Computed values

crystal	system	functional	remark	result
clean (111) surface of copper	Cl atom (bonded to 3 Cu of the surface) of the adsorbed product of the step WCl5 → WCl4* + Cl*, coverage 1.14 per nm²	r2SCAN ΔSCF on r2SCAN+rVV10 geometries	not checked against measurements; may be in another magnetic state; the product may have lower forms	Cl 2p3/2 BE shift (after adding the work function of the surface without adsorbates, reference: Cl attached to H in HCl vapor) -4.60 eV; Cl 2p3/2 BE shift, initial-state part (adsorbate-free surface WF added, reference: Cl bonded to H in gas-phase HCl) 0.12 eV; electronic relaxation part of the work-function-corrected chlorine 2p3/2 XPS shift vs. Cl attached to H in HCl vapour (Φ of the adsorbate-free surface added) -4.72 eV
hydroxyl-terminated wurtzite ZnO(0001) with bridging OH at a surface density of 5.6 nm⁻²	Cl atom (in AlCl2; bonded to Al) of reacted AlCl3 (split into AlCl2 (on O and Zn) and Cl (on Zn)), coverage 0.92 per nm²	r2SCAN ΔSCF on r2SCAN+rVV10 geometries	not checked against measurements; the slab has an unscreened polarization field; other products may be lower	Cl 2p3/2 XPS chemical shift referenced to the Cl atom bonded to Al in the free AlCl3 molecule -4.06 eV; Cl 2p3/2 BE shift, initial-state part (reference: Cl bonded to Al in gas-phase AlCl3) -3.10 eV; Cl 2p3/2 BE shift due to final-state effects, referenced to Cl bound to Al in AlCl3 vapor -0.96 eV
bare Ir(111)	Cl atom (bonded to Si) of intact adsorbed SiMe2Cl2, coverage 0.98 per nm²	PBEsol ΔSCF on r2SCAN+rVV10 geometries	not checked against measurements; at best metastable, as a reacted form is lower; the hole is probably overscreened in this small cell; a charge-transfer final state, so the main line may lie higher	core-level Cl 2p3/2 binding-energy shift (relative to Cl bonded to Si in gaseous SiMe2Cl2, after adding the adsorbate-free surface's work function) -0.44 eV
GaN(10-10) fully covered with Ga-OH and N-H groups (one OH per top Ga, one H per top N)	Cl atom (bonded to Ga of the surface; accepting an H bond from O) of reacted SiMe3Cl (split into C3H10OSi (with OH from the slab, with no bond to the surface) and Cl (on Ga)), coverage 1.01 per nm²	r2SCAN ΔSCF on r2SCAN+rVV10 geometries	not checked against measurements; other products may be lower	Cl 2p3/2 core-electron binding energy (CEBE) shift referenced to Cl attached to Si in an isolated Si(CH3)3Cl molecule -1.41 eV; initial-state part of the Cl 2p3/2 shift (relative to Cl bonded to Si in gaseous SiMe3Cl) 0.23 eV; final-state (screening) part of the Cl 2p3/2 shift (relative to Cl bonded to Si in gaseous SiMe3Cl) -1.64 eV